Computed values

r2SCANh run on orthorhombic Sn2MgO3 (Pmn2_1, no. 31), +2% (001) biaxial strain, out-of-plane dimension fixed finished: threshold energy for strong absorption (10 per micrometer) = 2.685 eV, 589 nm reflectivity = 17.83 %, refractive index at 589 nm = 2.462, extinction coefficient k at 589 nm = 0.000, refractive index at 193 nm = 1.651, extinction coefficient k at 193 nm = 0.868
LAK run on paratellurite (tellurium(IV) oxide), +2% equibiaxial strain in (001) finished: threshold energy for strong absorption (10 per micrometer) = 3.887 eV, 589 nm reflectivity = 15.51 %, refractive index at 589 nm = 2.300, extinction coefficient k at 589 nm = 0.000, refractive index at 193 nm = 1.895, extinction coefficient k at 193 nm = 1.391 [lab value: unstrained TeO2 (P41212): refractive index = 2.26 (at 633 nm)]
HSEsol run on beta-stannous sulfide (Cmcm, no. 63), +1.6% [010] uniaxial strain finished: threshold energy for strong absorption (10 per micrometer) = 1.619 eV, 589 nm reflectivity = 47.07 %, refractive index at 589 nm = 4.957, extinction coefficient k at 589 nm = 1.405, refractive index at 193 nm = 1.353, extinction coefficient k at 193 nm = 2.151 [lab value: unstrained SnS (orthorhombic): refractive index = 3.6 (single crystal, infrared, extrapolated to zero wavelength, excluding lattice and free-carrier parts, infrared reflection)]
PBEsol run on trigonal Na2TeF6 (P-31m, no. 162), P-31m-ordered, unlike-pair fraction 67% finished: threshold energy for strong absorption (10 per micrometer) = 4.365 eV, 589 nm reflectivity = 6.962 %, refractive index at 589 nm = 1.717, extinction coefficient k at 589 nm = 0.000, refractive index at 193 nm = 1.638, extinction coefficient k at 193 nm = 0.015
PBEsol run on tetragonal Cu2BiAlSe4 (I-42m, no. 121) finished: threshold energy for strong absorption (10 per micrometer) = 1.445 eV, 589 nm reflectivity = 38.01 %, refractive index at 589 nm = 3.581, extinction coefficient k at 589 nm = 1.456, refractive index at 193 nm = 1.697, extinction coefficient k at 193 nm = 1.980
PBEsol run on α-PbO2-type SnO2 (Pbcn), -4.5% biaxial strain in the (100) plane, other dimensions held finished: threshold energy for strong absorption (10 per micrometer) = 4.028 eV, 589 nm reflectivity = 14.14 %, refractive index at 589 nm = 2.205, extinction coefficient k at 589 nm = 0.012, refractive index at 193 nm = 2.392, extinction coefficient k at 193 nm = 0.640 [lab value: unstrained SnO2 (rutile, P42/mnm): refractive index = 2.006]
GW (G0W0@r2SCAN) run on trigonal InScB2N4 (P3m1, no. 156) finished: threshold energy for strong absorption (10 per micrometer) = 3.896 eV, 589 nm reflectivity = 20.44 %, refractive index at 589 nm = 2.650, extinction coefficient k at 589 nm = 0.004, refractive index at 193 nm = 2.569, extinction coefficient k at 193 nm = 1.128
mTASK run on tetragonal Mg2SnSiAs4 (I-4, no. 82), -1% equibiaxial strain in (100) finished: threshold energy for strong absorption (10 per micrometer) = 2.863 eV, 589 nm reflectivity = 23.97 %, refractive index at 589 nm = 2.919, extinction coefficient k at 589 nm = 0.000, refractive index at 193 nm = 2.117, extinction coefficient k at 193 nm = 2.117